Calculated properties

ordered Sc<sub>0.5</sub>Al<sub>0.5</sub>N (R3m), neutral vacancy on the Sc sublattice, 28-atom simulation cell; DFT-r2SCAN; net spin magnetic moment per cell: 3 μB; largest local magnetic moment (spin contribution): 0.559 μB
YAl<sub>2</sub>N<sub>3</sub> (110) surface (Cmc2<sub>1</sub>), 15.0 Å thick; DFT-HSE06; computed band gap: 3.01 eV
Al<sub>2</sub>S<sub>3</sub> (Cc), I at the S position (site 3 of 3), 1 in every 18 substituted; PBE+D3; computed widest DOS gap near the Fermi level E<sub>F</sub>: 1.892 eV; computed energy gap between occupied and unoccupied states: 0.189 eV; vs measured: undoped Al2S3 (P61): band gap = 4.1 eV
HfSe<sub>2</sub>, 2D slab, biaxial strain ε<sub>∥</sub> = -0.8%; DFT-PBE; valence band maximum below the vacuum level: 5.34 eV
Na<sub>3</sub>I<sub>2</sub>Cl (C2/c); HSE06@PBE; computed band gap: 4.62 eV
YAuZn4 (P6/mmm), (11-20) surface, 4.4 Å film; DFT-PBEsol (remark: doubtful: it includes the strain energy of another functional's geometry); surface energy γ: 1.58 J/m²
ZrTaC<sub>2</sub> (P4/mmm), neutral interstitial O atom, referenced to the elemental phases, 32 atoms per supercell, biaxial ε<sub>∥</sub> = -1.6% in (001); SevenNet-0 (machine-learned potential); formation energy E<sub>f</sub>: 0.45 eV
NaBiS<sub>2</sub> (11-20) surface (R-3m), 6.0 Å thick; PET-OMat-S (machine-learned potential); surface energy γ: 0.62 J/m²
WGeSi (100) surface (I4mm), 6.5 Å thick; DFT-PBEsol; surface energy γ: 2.60 J/m²
Ru, (111) surface slab, ca. 13 Å thick, outermost ruthenium exchanged for palladium; DFT (LDA); WF: 5.31 eV
rock-salt ScN, neutral interstitial N, in the scandium-rich limit, using a cell of 54 atoms; DFT-PBE (remark: doubtful: it includes the strain energy of another functional's geometry); formation energy E<sub>f</sub>: 7.98 eV
MoTe<sub>2</sub>, neutral vacancy on the Te sublattice (site 2 of 2) in a sheet, 36-atom simulation cell; DFT-r2SCAN; DOS within ~0.4 eV of E<sub>F</sub>: 0.265 states/eV per atom
Fe<sub>3</sub>Ge (111) surface (Pm-3m), 10.5 Å thick; WC; magnetic moment: 1.67 Bohr magnetons per atom
In3PAs2 (Imm2), (010) surface, 19.2 Å film; optB88-vdW; valence band maximum below the vacuum level: 5.09 eV
In3P2As (I4/mmm), Pb substituting for In (next to 4 As and 2 P), 16.7% Pb; LAK; DOS within ~0.4 eV of E<sub>F</sub>: 0.435 states/eV per atom
Mo2S3Se (P3m1), neutral S-on-Mo antisite (next to 6 S), 24-atom cell, from the pure elements; SevenNet-l3i5+D3(BJ) (machine-learned potential); formation energy E<sub>f</sub>: 5.57 eV